GGA-PBEsol gives ZnYGaSe2Te2 (#5) a hole effective mass (harmonic mean over directions) of 0.499 m_e, a modulus of rigidity (Hill average) of 19.51 GPa, a Young's modulus (Voigt–Reuss–Hill average) of 49.37 GPa, a Hill-averaged Poisson ratio of 0.265 and a longitudinal wave velocity of the polycrystalline aggregate of 3.373 km/s. DFT-LDA predicts that FeNi3S4 (P-43m) (+2% biaxial strain in the (001) plane) has a magnetic moment of 0.07 μ_B/atom. r2SCAN meta-GGA gives Hf2Co2Cu (#127) (cell parameters taken from Hf2Co2Au) an elastic stiffness c33 of 178.1 GPa, an elastic stiffness c44 of 63.52 GPa, a Hill-averaged Poisson ratio of 0.363, a longitudinal wave velocity of the polycrystalline aggregate of 4.048 km/s, a S-wave velocity of the polycrystalline material of 1.875 km/s and an elastic Debye temperature θ_D of 251.5 K. PET-OMat-S (machine-learned potential) gives AuAg2Te2 (#12) a V/N of 25.3 Å³/atom.